WMoSe₂S₂ [P6̄m2] by r²SCAN+D4 (remark: or more) -> electron mass in the heaviest direction 50 mₑ
V₂O₅ [Cmcm] by r²SCAN+rVV10 (remark: or more) -> electron mass in the heaviest direction 50 mₑ, hole mass in the heaviest direction 50 mₑ
ZrNCl [R3̄m] by a calculation of effective masses (r²SCAN on HSE06+D3's structure, without spin-orbit coupling) (remark: or more) -> electron mass in the heaviest direction 50 mₑ
LaFe₃O₆ [C2/m] by r²SCAN+U (remark: or more) -> electron mass in the heaviest direction 50 mₑ, hole mass in the heaviest direction 50 mₑ
tetragonal CsAuI₃ by r²SCAN (remark: or more) -> electron mass in the heaviest direction 50 mₑ
Si17N21 [C2/m] by r²SCAN (remark: or more) -> electron mass in the heaviest direction 50 mₑ, hole mass in the heaviest direction 50 mₑ
LiSnI₃ [Imm2] by r²SCAN+rVV10 (remark: or more) -> electron mass in the heaviest direction 50 mₑ
Li₁₀PbSi₂O₁₀ [C2/m] by r²SCAN (remark: or more) -> electron mass in the heaviest direction 50 mₑ, hole mass in the heaviest direction 50 mₑ
YTh₂TaO₈ [P2/c] by a calculation of effective masses (r²SCAN on HSE06's structure, without spin-orbit coupling) (remark: or more) -> electron mass in the heaviest direction 50 mₑ, hole mass in the heaviest direction 50 mₑ
WMo3Te6Se2 [P-6m2] by r²SCAN+D4 (remark: or more) -> electron mass in the heaviest direction 50 mₑ, hole mass in the heaviest direction 50 mₑ
WO₃ [Cmcm] by r²SCAN+D4 (remark: or more) -> electron mass in the heaviest direction 50 mₑ, hole mass in the heaviest direction 50 mₑ [measured: WO3 (P21/c): electron mass 0.9 m_e (298 K, approximate value)]
ZrPI [R3̄m] by r²SCAN (remark: or more) -> electron mass in the heaviest direction 50 mₑ
Ac₂GeI₂ [R3̄m] by r²SCAN+D4 (remark: or more) -> electron mass in the heaviest direction 50 mₑ
Ba₂ZrS₄ [I4/mmm] by r²SCAN (remark: or more) -> electron mass in the heaviest direction 50 mₑ
KSn2Ta3O10 [P4/mmm] by r²SCAN (remark: or more) -> electron mass in the heaviest direction 50 mₑ, hole mass in the heaviest direction 50 mₑ
Sr₃Sc₂O₅I₂ [I4/mmm] by r²SCAN+rVV10 (remark: or more) -> electron mass in the heaviest direction 50 mₑ, hole mass in the heaviest direction 50 mₑ
W₂KrS₄ [P6̄m2] by r²SCAN+rVV10 (remark: or more) -> electron mass in the heaviest direction 50 mₑ
Cs2AgAuCl6 [I4/mmm] by r²SCAN (remark: or more) -> electron mass in the heaviest direction 50 mₑ, greatest mass of either carrier in any direction in r2SCAN 50 mₑ
Zr₂N₂ICl [Pmmn] by r²SCAN+rVV10 (remark: or more) -> electron mass in the heaviest direction 50 mₑ, hole mass in the heaviest direction 50 mₑ
Li₂La₂AsI₅ [Cmmm] by r²SCAN+rVV10 (remark: or more) -> electron mass in the heaviest direction 50 mₑ